Calculated properties

crystal  symmetry  method  result  observed
rhombohedral ordered Cs0.5Rb0.125K0.375I  R-3m, rhombohedral  r2SCAN+rVV10  number of electrons in occupied 5p states per Cs atom 6.0; band center ε_5p − E_VBM of occupied Cs states -6.93 eV; number of electrons in occupied 4p states per Rb atom 6.0; band center ε_4p − E_VBM of occupied Rb states -9.26 eV; number of electrons in occupied 3p states per K atom 6.0; band center ε_3p − E_VBM of occupied K states -12.27 eV  -
rhombohedral Fe6 Pd12 Rh1  R-3, rhombohedral  r2SCAN meta-GGA  plasma frequency 4.59 eV; root mean square (RMS) electron velocity on the Fermi surface 4.20 ×10⁵ m/s; resistivity–mean free path product (ρλ) 14.4 ×10⁻¹⁶ Ω m²; ħω_p,min 4.38 eV; maximum Drude plasma frequency 4.97 eV; resistivity–mean free path product along the best axis 11.6 ×10⁻¹⁶ Ω m²  -
triclinic C21H18O7  P1, triclinic  r2SCAN+rVV10  m_e* (DOS) 9.9 m0; effective density of states for electrons at room temperature 7.8e+20 per cm³; energy offset of the second conduction band from the first 0.93 eV; hole effective mass m_h* 13 m0; density of states effective mass of holes 8.4 m0; valence-band effective DOS at room temperature 6.1e+20 per cm³  -
Fe10O11  P-1  r2SCAN+U  single-crystal elastic constant C24 14.1 GPa; single-crystal elastic constant C25 -9.4 GPa; single-crystal elastic constant C26 -9.4 GPa; single-crystal elastic constant C34 0.5 GPa; single-crystal elastic constant C35 -10.3 GPa; single-crystal elastic constant C36 1.1 GPa  -
monoclinic As1 Ca2 O7 P1  Cm, monoclinic  r2SCAN + SOC  hole-band spin splitting 0.00 meV; SOC-induced conduction-band spin splitting 0.00 meV  -
barbosalite (Fe3(PO4)2(OH)2)  -  HSE06 hybrid DFT  largest unsigned sphere-projected magnetic moment among iron sites 4.02 Bohr magnetons  -
monoclinic Br2 I4 Nb1 Tl2  C2/m, monoclinic  r2SCAN+rVV10  net magnetic moment μ 0.0 μ_B/atom  -
CuSc6S5  C2/m  r2SCAN meta-GGA  imaginary part of the dielectric constant due to interband transitions at 0.5 eV 41; imaginary part of the dielectric constant due to interband transitions at 0.75 eV 39; imaginary part of the dielectric constant due to interband transitions at 1 eV 36; imaginary part of the dielectric constant due to interband transitions at 1.25 eV 31; imaginary part of the dielectric constant due to interband transitions at 1.5 eV 21; imaginary part of the dielectric constant due to interband transitions at 2 eV 9.0  -
scheelite-type calcium molybdate  -  r2SCAN meta-GGA  pressure coefficient of the band gap dE_g/dP -8.3 meV/GPa; calculated ∂E_g/∂(ln V) 0.69 eV; calculated dE_g^dir/d ln V 0.69 eV; inverse volume compressibility 84.1 GPa  bulk modulus = 80 GPa
tetragonal Cr1 Mn1 Si2 Y1  I-4m2, tetragonal  r2SCAN meta-GGA  electric field gradient (EFG) V_zz at manganese nuclei 2.60 ×10²¹ V/m²; asymmetry parameter η of the Mn EFG tensor 0.00; Mn quadrupolar coupling magnitude 20.7 MHz; highest-frequency Mn NQR line 6.22 MHz; electric field gradient (EFG) V_zz at silicon nuclei 2.12 ×10²¹ V/m²; asymmetry parameter η of the Si EFG tensor 0.44  -
rhombohedral B2 Fe1 Ni1 O6  R-3, rhombohedral  r2SCAN+U  number of electrons in occupied 3d states per Ni atom 8.1; occupied Ni 3d band center relative to the Fermi level -3.00 eV; number of electrons in occupied 3d states per Fe atom 5.6; occupied Fe 3d band center relative to the Fermi level -6.28 eV; number of electrons in occupied 2p states per B atom 1.0; occupied B 2p band center relative to the Fermi level -5.17 eV  -
Ca2MnO4  Cmce  r2SCAN+U  single-crystal elastic constant C11 269 GPa; single-crystal elastic constant C12 110 GPa; single-crystal elastic constant C13 113 GPa; single-crystal elastic constant C22 259 GPa; single-crystal elastic constant C23 89.3 GPa; single-crystal elastic constant C33 248 GPa  -
monoclinic C16H14I2N2  P21/c, monoclinic  HSE06 hybrid DFT  calculated minimum direct band gap 3.95 eV; calculated E_gap with SO coupling 3.84 eV; calculated min. direct gap (incl. SOC) 3.84 eV  -
monoclinic Ga2 La2 Pd1  C2/m, monoclinic  r2SCAN meta-GGA  average QTAIM charge of La 1.41 e; average QTAIM charge of Pd -1.14 e; average QTAIM charge of Ga -0.84 e  -
orthorhombic In1 La1 Mg2 Sn1  Cmcm, orthorhombic  r2SCAN meta-GGA  plasma frequency 3.12 eV; root mean square (RMS) electron velocity on the Fermi surface 5.55 ×10⁵ m/s; resistivity–mean free path product (ρλ) 30.1 ×10⁻¹⁶ Ω m²; ħω_p,min 2.94 eV; maximum Drude plasma frequency 3.26 eV; resistivity–mean free path product along the best axis 28.3 ×10⁻¹⁶ Ω m²  -
monoclinic Hf2 Pt4 Zn3  C2/m, monoclinic  r2SCAN meta-GGA  Hf 5d partial density of states at the Fermi level per eV per Hf atom 0.48; Pt 5d partial density of states at the Fermi level per eV per Pt atom 0.14; Zn 3d partial density of states at the Fermi level per eV per Zn atom 0.008  -